{"formula": "AlB3N4", "sg": "P-43m", "case": "-1.5% uniaxial deformation along [111]", "xc": "CAM-B3LYP", "calculated smallest valence-to-conduction band gap at the same k-point [eV]": 8.276}
{"formula": "anticotunnite Li2S", "xc": "DD-r2SCANH", "calculated smallest valence-to-conduction band gap at the same k-point [eV]": 6.234}
{"formula": "ZnCdO2", "sg": "P4/mmm", "case": "+3.6% uniaxial strain along [001]", "xc": "HSE06", "remark": "doubtful", "calculated smallest valence-to-conduction band gap at the same k-point [eV]": 2.547}
{"formula": "H2As2ZrO6", "sg": "P-3m1", "xc": "OFR2", "calculated smallest valence-to-conduction band gap at the same k-point [eV]": 4.313}
{"formula": "CdZnS2", "sg": "P3m1", "xc": "PBEsol", "calculated smallest valence-to-conduction band gap at the same k-point [eV]": 1.228}
{"formula": "zinc blende CdSe", "sg": "F-43m", "case": "-3% uniaxial deformation along [111]", "xc": "MN15", "calculated smallest valence-to-conduction band gap at the same k-point [eV]": 2.399, "observed": "unstrained CdSe (sphalerite, F-43m): band gap = 1.7 eV (300 K, direct)"}
{"formula": "Sr2BN2H", "sg": "R-3m", "xc": "PBEsol", "calculated smallest valence-to-conduction band gap at the same k-point [eV]": 3.027}
{"formula": "Zr2S3Se", "sg": "Pm", "xc": "r2SCAN+rVV10", "calculated smallest valence-to-conduction band gap at the same k-point [eV]": 0.682}
{"formula": "PdTiBa2O6", "sg": "Fm-3m", "xc": "LDA", "calculated smallest valence-to-conduction band gap at the same k-point [eV]": 0.543}
{"formula": "Li2NaP", "sg": "Fm-3m", "xc": "HSE12", "calculated smallest valence-to-conduction band gap at the same k-point [eV]": 3.530}
{"formula": "CaSrSe4", "sg": "P2/c", "xc": "HSEsol", "calculated smallest valence-to-conduction band gap at the same k-point [eV]": 2.231, "harmonic mean of the directional hole effective masses [m0]": 0.488, "Hill shear modulus [GPa]": 16.06, "Young's modulus (Voigt–Reuss–Hill average) [GPa]": 42.75, "ν_H": 0.331, "polycrystalline longitudinal elastic wave velocity v_l [km/s]": 3.786}
{"formula": "Ga2Ag2SeTe3", "sg": "C2", "xc": "HISS", "calculated smallest valence-to-conduction band gap at the same k-point [eV]": 1.668, "harmonic mean of the directional hole effective masses [m0]": 0.257}